First-principles data

1. gamma-MoC [P-6m2, hexagonal], ruthenium substituting for molybdenum (RuMo), 1 in 18: PBEsol+DMFT largest lasting moment of a d shell in the paramagnet 0.099 μB, largest instantaneous moment of a d shell 1.707 μB